[HSE] Mo2S3Te, two-dimensional (2D) nanosheet: calculated bandgap energy = 1.92 eV
[HSE03] HfZrP2ICl, two-dimensional (2D) nanosheet: calculated bandgap energy = 1.59 eV
[HSE06@PBE] Al6N5P [Cm, No. 8], -2% isotropic strain within the (001) plane: calculated bandgap energy = 1.31 eV
[PBE+D3(BJ)] Ti4ZrSe10 [P-3m1], on the lattice of Hf4ZrSe10: calculated bandgap energy = 0.00 eV
[r2SCAN+SOC] Sn2GeSi [P-4m2, No. 115], under 3 GPa: calculated bandgap energy = 0.29 eV
[SCAN] In2PAs [P-4m2], +0.5% biaxial strain in the (001) plane: calculated bandgap energy = 0.43 eV
[HSE06@PBE] Bi2Ga2Al2S9 [Pbam, No. 55]: calculated bandgap energy = 2.23 eV
[r²SCAN] CdSn5S6 [Pm, No. 6]: calculated bandgap energy = 0.73 eV
[DFT-LDA] GeSi2 [Imma], at 6 GPa: calculated bandgap energy = 0.26 eV
[GGA-PBEsol] rock-salt LiCl [Fm-3m], -2% biaxial strain in the (110) plane: calculated bandgap energy = 6.41 eV [measured: unstrained LiCl (rock-salt, Fm-3m): band gap 9.5 eV (approximate)]
[HSE] Mg2AsF [R-3m, No. 166], under 10 GPa: calculated bandgap energy = 1.78 eV
[GGA-PBEsol] MgZnO2 [R-3m, No. 166], uniaxial strain ε = -1% along [0001]: calculated bandgap energy = 2.24 eV [measured: Mg0.5Zn0.5O (alloy): band gap 4.5 eV (film)]